Simulation summary

Calculations on an N atom (bonded to 2 C and Hf, and to Ta of the surface; N-C 1.47 Å, N-Hf 2.12 Å, N-surface Ta 2.35 Å) of intact adsorbed Hf(NMe2)4 on uncovered, distorted (100) face of TaN in its cubic phase (surface coverage 0.65 nm⁻²) with RPBE ΔSCF on r2SCAN+rVV10 geometries (remark: not checked against measurements; the thin slab distorts; the surface is metastable, as it has a lower form; the slab is probably too thin, so it may be 0.4 eV off; the hole is probably overscreened in this small cell) yield a N 1s CLS (reference: N bonded to 2 C and Hf in gaseous Hf(NMe2)4, adsorbate-free surface WF added) of 0.15 eV.
Calculations on a surface Hf atom (bonded to 6 O, and to O of the adsorbate; 1.2 Å below the adsorbate-free surface's top heavy atom) beside intact adsorbed RuO4 on bare monoclinic HfO2(001) (coverage 0.95 per nm²) with HSE06 ΔSCF on r2SCAN+rVV10 geometries (remark: its lab check passed, but had no case like this; the surface is metastable, as it has a lower form; a bond of the surface opens; less sure for a transition metal in a compound) yield a ΔE_B(Hf 4f7/2) relative to the substrate line of -0.12 eV.
With DFT (r2SCAN), we obtain for an O atom (bonded to 2 Ga and 1 Zn at 1.83 to 1.92 Å) (the higher in coupling of 2 such) in amorphous indium gallium zinc oxide with an atomic ratio of In:Ga:Zn = 1:3:2 (melt-quench model no. 8, without defects) (remark: such values missed their lab check; a learned potential made the glass) an oxygen-17 quadrupolar coupling C_Q of 5.98 MHz and a quadrupolar asymmetry parameter η_Q of 0.38.
Calculations on diffusion of the pair of substitutional Cl and a vacancy on Al sites in bulk CsCl-type NiAl with RPBE (remark: not checked against measurements) yield a migration barrier E_m of 1.85 eV.
With DFT (r2SCAN), we obtain for an O atom (bonded to 2 Ga and 1 Zn; 3.06 Å from the defect) at interstitial H (charge -1; as a hydroxyl; nearest metals Ga at 2.4 Å, Zn at 2.5 Å, Zn at 2.7 Å, Ga at 3.2 Å and Ga at 3.2 Å) in amorphous Ga-Zn oxide (Ga:Zn = 2:1) (remark: such values missed their lab check; a learned potential made the glass; metals trap two of the electrons) an oxygen-17 quadrupolar coupling C_Q of 4.51 MHz and a quadrupolar asymmetry parameter η_Q of 0.62.
Calculations on an O vacancy holding one H in amorphous In-Si-Zn oxide (In:Si:Zn = 3:1:2) (Fermi level at the conduction band minimum, against ½O2 and ½H2) with DD-PBE0 (remark: a learned potential made the glass; not checked against measurements) yield a standard deviation of the defect formation energy across sites (q = +1) of 0.33 eV.
With r2SCAN+rVV10 on rev-vdW-DF2 geometries, we obtain for an ordered monolayer of the phosphonic acid C11H25O4P (R-PO(OH)2 → RPO3H* + H*, R = 11-hydroxyundecyl, H* on a surface anion) on wurtzite ZnO, clean (101̄0) surface (remark: this kind of calculation missed its lab check; at one density or more, a proton has passed between the heads, so the equation gives their average form; at one density or more, protons moved, so the layer isn't quite the equation's product) a coverage Γ of lowest E per molecule (tested at 2.39, 2.98 and 3.98) of 2.39 molecules/nm².
Calculations on the etch step *TiF2 + *F → TiF3(g) (the Ti is an adatom, and takes F from the terrace) on Ti(0001) with 7.6×10¹⁴ F/cm² on its terrace (1.19 nm² supercell) with rev-vdW-DF2//r2SCAN+rVV10 (remark: not checked against measurements; a higher saddle may lie on the way; its electronic state is in doubt; r2SCAN+rVV10's magnetism here may be an artefact; the open-shell product is less sure) yield a highest overall barrier between any state and a later state, with the desorption step counted of 4.02 eV.
With RPBE on r2SCAN geometries, we obtain for Mg on Si's site in Ti5Si3 (P63/mcm) (remark: not checked against measurements) a solution energy of Mg relative to bulk Mg and bulk Si of 3.40 eV.
Calculations on the point defect Ag_Al in 2H-aluminum nitride (charge 0, spin 1, about C1 symmetry, nucleus: N with 3 Al at 1.83 to 1.87 Å and 1 Ag at 2.12 Å, 3.49 Å from the atom with the most spin) with hybrid DFT (HSE06) yield a p-orbital spin population in the atom's PAW sphere of 0.182 electrons.
Calculations on the transition state of the gas-phase protolysis TaH3Cp2 + CH3OH → TaH2(CH3O)Cp2 + H2 (singlet path) with ωB97X-D3(BJ) yield an imag. freq. (abs. value) of 745 1/cm, a length of the extra tantalum-hydrogen bond connecting the two reaction partners of 2.12 Å, a bond order (Mayer) of the additional Ta···H bonding interaction between the reactants of 0.20 and a sum of Hirshfeld charges on the atoms of the first reactant of 0.21 e.
With DFT (r2SCAN), we obtain for La-doped polar orthorhombic HfO₂ (Pca2₁) with La on 6.25% of cation sites and charge-compensating vacancies on 1.56% of O sites (biaxially strained (0%) (001) film, single Hf₃₀La₂O₆₃ SQS, coherent polarization reversal, O-crossing path through Pbcm (cation planes traversed)) (remark: the same calculation in r2SCAN+rVV10 missed its lab check; real films switch at far lower fields) an intrinsic E_c from the steepest slope of the path (forward) of 18.6 MV/cm and an intrinsic E_c from the steepest slope of the path (backward) of 18.2 MV/cm.
With r2SCAN-D4//rev-vdW-DF2, we obtain for solid-state OsF₆ (molecular solid, orthorhombic Pnma, 4 formula units per unit cell) (remark: the same calculation in rev-vdW-DF2 missed its lab check on differences between like compounds; the crystal's electronic state is unsure; a free molecule's electronic state is unsure) a sublimation energy at 0 K without ZPE of 45.1 kJ/mol, a ΔH_sub(298 K) of 39.3 kJ/mol and a change in D4 dispersion energy on sublimation (static, gas minus crystal) of 22.0 kJ/mol.
Calculations on the reaction O-H* + Zr(NMe2)4 → O-Zr(NMe2)3* + HNMe2 (first ligand exchange) on hydroxylated bixbyite In2O3(111), with 3.4 bridging OH per nm² (1.78 nm² cell) with r2SCAN+rVV10 (remark: this method missed its lab check on barriers; a barrierless path may exist) yield a forward reaction barrier from the adsorbed state of 0.06 eV, an apparent activation energy (TS relative to the separated reactants) of -2.22 eV, a reverse reaction barrier relative to the adsorbed product state of 0.50 eV and an energetic span δE, max(E_j − E_i) with state j after state i, desorption included of 0.77 eV.
With HSE06 on r2SCAN geometries, we obtain for cubic BN (F-43m) with Ge on 3.12% of the B sites (2.7×10²¹ cm⁻³) (periodic array of neutral dopants, at the undoped r2SCAN lattice, no spin-orbit coupling) (remark: not checked against measurements) a band velocity at E_F normalised to the undoped value after correction for band folding by the dopant array of 1.01, an unfolded-band spectral weight at k_F of 96 %, a projection of the band onto Ge atoms at the Fermi surface of 9.8 % and a Fermi-surface band character from the original atom on the dopant site, before substitution of 1.9 %.
Calculations on N_Ge–Vac_Ge in diamond-cubic germanium (at the measured lattice, charge -2, spin 1/2, about Cs symmetry, nucleus: Ge with 4 Ge at 2.45 to 2.47 Å, 4.28 Å from the atom with the most spin, mean of 2 alike) with hybrid DFT (HSE06) (remark: probably depends on the cell's size; sensitive to the k-mesh; the isotropic part lacks core polarization) yield a ⁷³Ge A-tensor principal component with the smallest absolute value of -4.21 MHz, an intermediate-magnitude principal value of the ⁷³Ge hyperfine tensor of -4.33 MHz and a largest-magnitude principal value of the ⁷³Ge hyperfine tensor of -8.03 MHz.
Calculations on a Ga atom (bonded to 5 O; 3.72 Å from the defect) at an O vacancy (charge 0; the missing O was bonded to 2 In and 2 Ga; nearest metals Ga at 1.5 Å, In at 1.8 Å, In at 2.2 Å, Ga at 2.5 Å and Ga at 3.7 Å) in indium gallium oxide (amorphous, 1 In per 2 Ga) with DFT (r2SCAN) (remark: such values missed their lab check; a learned potential made the glass) yield a ⁷¹Ga quadrupole coupling constant (C_Q) of -14.8 MHz and a quadrupolar asymmetry parameter η_Q of 0.63.
With HSE06 on r2SCAN geometries, we obtain for an O atom (bonded to 1 Ga and 3 Zn; 3.76 Å from the defect) at an O vacancy holding one H (charge -1; as H on metal; the missing O was bonded to 1 Ga and 2 Zn; nearest metals Zn at 1.3 Å, Zn at 2.0 Å, Ga at 2.7 Å, Ga at 3.2 Å and Ga at 3.4 Å) in gallium zinc oxide (amorphous, 1 Ga per 2 Zn) (remark: such values missed their lab check; a learned potential made the glass; metals trap two of the electrons, and in HSE06 such forms are almost never as stable as charge +1) an oxygen-17 quadrupolar coupling C_Q of -2.70 MHz.
Calculations on the band of the antisymmetric N-C stretch of CH2 bonded to C and N (mixed with the rock of CH3 bonded to C; 3 modes per cell) at the reacting site after the step O-H* + Hf(NEt2)4 → O-Hf(NEt2)3* + HNEt2 on α-cristobalite SiO₂(101) surface with 4.9 single silanol groups per nm² (1.6 nm² surface cell) with r2SCAN+rVV10 (remark: such values missed their lab check in r2SCAN+rVV10; the product may have lower forms) yield a harmonic wavenumber of the lowest mode in the band of 1141 1/cm, a highest harmonic frequency in the band of 1171 1/cm, a harmonic infrared absorption frequency for surface-normal polarisation of 1158 1/cm and a harmonic frequency for in-plane polarization of 1146 1/cm.
With r2SCAN+rVV10, we obtain for the reaction Si-O + HCl → Si-Cl + H-O of one molecule with one Si-O bond in Si₃₀B₈O₇₂ glass (a borosilicate with cation ratio B:Si = 4:15) (at one 1.63 Å bond picked for a low product, with the attacked Si bonded to 4 O, and the leaving O to 1 B and 1 Si at an angle of 137° to the bond, with the molecule beside it, before it reacts) (remark: the glass is a bond-switching model) a Bader charge on the attacked Si atom of 3.27 e, an atoms-in-molecules (AIM) net charge of the leaving oxygen of -1.63 e, a Bader charge on the Cl atom of the molecule of -0.31 e and an AIM charge on the hydrogen atom being transferred of 0.33 e.
With DFT (PBEsol), we obtain for randomly distributed Al vacancies in cobalt aluminide (Pm3̄m) (6% of Al sites or 2.8 defects per 100 total sites, initial magnetic moments parallel) an average magnitude of the atomic magnetic moments of 0.00 Bohr magnetons and a highest absolute value of the atom-resolved magnetic moments m_i of 0.46 Bohr magnetons.
With rev-vdW-DF2, we obtain for an ordered monolayer of the phosphonic acid C6H7O3P (R-PO(OH)2 → RPO3H* + ½ H2, R = phenyl) on bare W(110) substrate (remark: not checked against measurements; a small difference, which magnifies errors; at one density or more, a ring has leant over, and binds through its carbons; at one density or more, a proton has passed between the heads, so the equation gives their average form) a differential reaction energy per molecule from 3.54 to 4.04 molecules/nm² (negative = favorable) of -4.7 eV and a differential reaction energy per molecule from 4.04 to 4.72 molecules/nm² (negative = favorable) of -3.1 eV.
With DFT-LDA, we obtain for Zn-Ti co-doped wurtzite GaN with 16.7% Zn and 16.7% Ti on the cation sites ((0001) film, biaxial strain ε = -2%, one Ga₃₂Zn₈Ti₈N₄₈ quasirandom cell, lowest-lying unconstrained +P to −P path found, 48 f.u.) (remark: not checked against measurements) a barrier height for polarization switching of 108.4 meV per formula unit.
Calculations on the point defect Ta_Si in zinc-blende Si₀.₅Ge₀.₅ (F4̄3m) (an ordered alloy, charge -1, spin 1, about Td symmetry, nucleus: Si with 4 Ge at 2.39 to 2.40 Å, 3.96 Å from the atom with the most spin, mean of 12 alike) with PBEsol on HSE06 geometries (remark: the isotropic part lacks core polarization) yield an isotropic hyperfine constant a(²⁹Si) of -31.1 MHz and a ²⁹Si dipolar hyperfine coupling T (A∥ = a_iso + 2T) of -0.68 MHz.